First-principles data

Dy2W3O12 (C2/c) by r2SCAN → centre of the most intense infrared absorption band 663 cm⁻¹, maximum IR mode intensity 3218 km/mol, infrared intensity sum 13816 km/mol, highest polar longitudinal optical phonon frequency 975 cm⁻¹
Li₂Co(SO₄)₂ (P2₁/c) by r2SCAN+U and HSE06 → centre of the most intense infrared absorption band 1085 cm⁻¹, maximum IR mode intensity 1899 km/mol, infrared intensity sum 7998 km/mol, highest polar longitudinal optical phonon frequency 1249 cm⁻¹